DFT (r2SCAN) predicts that BaAgS2 (Cmcm) has a volume of 26.5 Å³/atom.

PET-MAD-S 1.6 (machine-learned potential) gives epsilon1-Cu3Ge (Pmmn) a volume of 12.3 Å³/atom.